Calculated properties

Formula, Case, Functional, Remark, Result
HF2⁻-mediated Sc–O bond scission in the Sc2O3 model cluster Sc(OH)F(H2O)-OSc(OH)2(H2O) in water, "3 further explicit waters, etchant at 1 mol/L, a path on which the metal first binds the new group", ωB97M-V/SMD//B3LYP-D4, "this method missed its lab check; includes the metal's uptake of water; the metal may hold too few waters; forms with a further bridge, which can be much lower, were left out", "free energy of the Sc–O bond-breaking transition state TS4 relative to the isolated reactants at 25 °C -102.2 kJ mol⁻¹; G_rel of the product complex (25 °C, reference: infinitely separated reactants) -131.1 kJ mol⁻¹"
"aqueous reaction HfF3-OSi(OH)3 + H3PO4 (Hf–O cleavage, Hf silicate cluster model)", "3 further explicit waters, etchant at 1 mol/L, a path on which the metal first binds the new group", ωB97M-V/C-PCM//B3LYP-D4, "this method missed its lab check; includes the metal's uptake of water; the metal may hold too few waters; forms with a further bridge, which can be much lower, were left out", free energy of the Hf–O bond-breaking transition state TS4 relative to the isolated reactants at 25 °C -101.2 kJ mol⁻¹
Si-H oxidation in SiF3-H by H2O2 with F⁻ in water, "3 further explicit waters, etchant at 1 mol/L, its parts already together, multistep oxidation", LC-ωPBE-D3(BJ)/SMD//B3LYP-D4, this method missed its lab check, "Gibbs energy of the fourth transition state relative to the separated reactants, Si-F forms and H transfer, 25 °C 20.4 kJ mol⁻¹; G_rel of the 4th intermediate (adduct, 25 °C, separated reactants as reference) 13.2 kJ mol⁻¹; Gibbs energy of the fifth transition state relative to the separated reactants (H-O forms, Si-H breaks and O-O breaks, 25 °C) 59.1 kJ/mol; G_rel of the product complex (25 °C, reference: infinitely separated reactants) -483.4 kJ mol⁻¹"
"cleavage by OH⁻ of the Si–N bond of Si(SiH3)2(NH2)–NHSiH3, a silicon-rich silicon nitride cluster, in aqueous medium", "3 further explicit waters, etchant at 1 mol/L, associative path", LC-ωPBE-D3(BJ)/SMD//B3LYP-D4, "this method missed its lab check; in ωB97M-V/SMD it lies below a neighboring minimum, so is no barrier from that side", free energy of the H-transfer transition state TS4 relative to the isolated reactants at 25 °C 44.5 kJ mol⁻¹
"aqueous-phase rupture of the Zr–O linkage in Zr(OH)3-OZr(OH)3, a cluster mimicking ZrO2, by a pair of HF molecules", "3 further explicit waters, etchant at 1 mol/L, its parts already together, a path on which the metal first binds the new group", LC-ωPBE-D3(BJ)/SMD//B3LYP-D4, "this method missed its lab check; includes the metal's uptake of water; the metal may hold too few waters; forms with a further bridge, which can be much lower, were left out", "Gibbs free energy of the fourth transition state (2 H transfers) relative to the separated reactants at 25 °C -128.3 kJ mol⁻¹; Gibbs energy of I4 with respect to the separated reactants at 25 °C, intact-bond species with a new non-water group on the metal -133.9 kJ mol⁻¹; free-energy difference at 25 °C (fifth transition state, with Zr–O cleavage, minus separated reactants) -128.2 kJ mol⁻¹; G_rel of the product complex (25 °C, reference: infinitely separated reactants) -159.3 kJ mol⁻¹"
Ti–O bond cleavage in Ti(OH)3-OTi(OH)3 (TiO2 cluster model) by HO2⁻ in aqueous solution with the anion's O–O bond left intact, "3 further explicit waters, etchant at 1 mol/L, a path on which the metal first binds the new group", PBE0-D3(BJ)/SMD//B3LYP-D4, "this method missed its lab check; includes the metal's uptake of water; the metal may hold too few waters; forms with a further bridge, which can be much lower, were left out", "free energy of the Ti–O bond-breaking transition state TS4 relative to the isolated reactants at 25 °C -22.2 kJ mol⁻¹; G_rel of the product complex (25 °C, reference: infinitely separated reactants) -36.5 kJ mol⁻¹"
HF2⁻-mediated Si–Ge bond scission in the SiGe model cluster SiF3-Ge(GeH3)3 in water, "3 further explicit waters, etchant at 1 mol/L, associative path", r²SCAN-D4/SMD//B3LYP-D4, "this method missed its lab check; in ωB97M-V/SMD it lies below a neighboring minimum, so is no barrier from that side", free energy of the H-transfer transition state TS4 relative to the isolated reactants at 25 °C -36.8 kJ mol⁻¹
Si–N bond-breaking reaction between HF2⁻ and a cluster mimicking silicon nitride (SiF3-N(SiH3)2) under aqueous conditions, "6 further explicit waters, etchant at 1 mol/L, associative path", r²SCAN-D4/SMD//B3LYP-D4, this method missed its lab check, "free energy of the Si–N bond-breaking transition state TS4 relative to the isolated reactants at 25 °C -41.5 kJ mol⁻¹; G_rel of the product complex (25 °C, reference: infinitely separated reactants) -55.4 kJ mol⁻¹"
the aqueous cleavage of the Si-N bond of SiF3-N(SiH3)2 (a cluster model of silicon nitride) by H3PO4, "2 further explicit waters, etchant at 1 mol/L, associative path", LC-ωPBE-D3(BJ)/SMD//B3LYP-D4, this method missed its lab check, "relative Gibbs energy of TS4 (Si-O bond forming, 25 °C, separated reactants = 0) 35.5 kJ mol⁻¹; G_rel of the 4th intermediate (adduct, 25 °C, separated reactants as reference) -8.4 kJ mol⁻¹; ΔG‡ of TS5 measured from the separated reactants (H-transfer step, 25 °C) -8.9 kJ mol⁻¹; G_rel of the 5th intermediate (adduct, T = 25 °C, referenced to separated reactants) -11.6 kJ mol⁻¹; Gibbs energy of the sixth transition state relative to the separated reactants (Si-N breaks and H transfer, 25 °C) 15.6 kJ/mol; G_rel of the product complex (25 °C, reference: infinitely separated reactants) -22.2 kJ mol⁻¹"
H3PO4 attack on a SiF3-NHCH3 cluster representing SiCN with Si–N bond rupture in aqueous medium, "3 further explicit waters, etchant at 1 mol/L, associative path", ωB97M-V/C-PCM//B3LYP-D4, "this method missed its lab check; in ωB97M-V/SMD it lies below a neighboring minimum, so is no barrier from that side", free energy of the H-transfer transition state TS4 relative to the isolated reactants at 25 °C -60.4 kJ mol⁻¹